dissociation of RhO(acac)* into Rh(acac)* and O* on Rh(100), acac: acetylacetonate by harmonic transition-state theory on r2SCAN+rVV10//rev-vdW-DF2 (remark: the same calculation in rev-vdW-DF2 missed its lab check on barriers) -> log10 of the forward rate coefficient in s⁻¹ at 200 °C 7.6, log10 of the forward rate coefficient in s⁻¹ at 300 °C 8.5, log10 of the forward rate coefficient in s⁻¹ at 400 °C 9.2, log₁₀(k_−1/s⁻¹), reverse step, per site with θ = 1 for each reacting adsorbate, T = 300 °C 8.2